Computed values

VO2 (space group Pca21) (transition: Curie) was studied in r2SCAN+U fit to orders, Monte Carlo, where its T_C (energy-mapping method) equals 247 K.
Within r2SCAN+U fit to orders, Monte Carlo, La2CoMnO6 (space group P21/c) (transition: Curie) is found to have a T_C (energy-mapping method) of 269 K. Experimentally, it has a Curie temperature of 230 K (double perovskite).